Simulation summary

DFT-r2SCAN gives an O atom (bonded to 1 In, 1 Ga and 1 Zn; 3.67 Å from the defect) at an O vacancy holding two H (charge +2; as one H on metal and a hydroxyl; the missing O was bonded to 1 In, 1 Ga and 1 Zn; nearest metals Ga at 1.6 Å, Zn at 2.0 Å, Zn at 3.0 Å, In at 3.0 Å and In at 3.6 Å) in underdense amorphous InGaZnO4 of density 5.24 g/cm³ (remark: not checked against measurements; a learned potential made the glass; without the cell's charged background, about 0.2 eV higher per unit of positive charge; with the core hole its sign may differ) an initial-state chemical shift of the O 1s binding energy from its mean in the defect-free film of 0.11 eV and an O 1s binding energy shift without final-state effects, relative to the same atom in the absence of the defect of 0.20 eV.